r2SCAN predicts that the TaNb9 (110) surface [P4/mmm, tetragonal] (t_film = 9.2 Å) has a specific surface energy of 2.2 J/m2. HSE06 gives the (11-20) surface of AgIn3 [P-6m2] (8.1 Å film) (remark: doubtful: it includes the strain energy of another functional's geometry) a specific surface energy of 0.3 J/m2. LDA gives the (11-20) surface of InGa4P2Sb3 [R3m] (8.4 Å film) (remark: doubtful: it includes the strain energy of another functional's geometry) a specific surface energy of 0.6 J/m2. HSEsol+SOC predicts that the CdHg2Zn2S5 (11-20) surface [R3m, rhombohedral] (t_film = 4.0 Å) (remark: doubtful: it includes the strain energy of another functional's geometry) has a specific surface energy of 0.3 J/m2. PET-OMat-S (machine-learned potential) predicts that the Ti2RuCoSi2 (100) surface [Pmn2_1, orthorhombic] (t_film = 7.6 Å) has a specific surface energy of 2.4 J/m2. optPBE-vdW predicts that the Ag5Cu4 (010) surface [Fmmm, orthorhombic] (t_film = 8.1 Å) (remark: doubtful: it includes the strain energy of another functional's geometry) has a specific surface energy of 1.1 J/m2. HSE06 predicts that the (110) surface of HfTa3WC5 [I4mm] (6.7 Å film) (remark: doubtful: it includes the strain energy of another functional's geometry) has a specific surface energy of 1.5 J/m2. r2SCAN predicts that the Ag2AsSe3 (010) surface [Imm2, orthorhombic] (t_film = 12.0 Å) has a specific surface energy of 0.2 J/m2.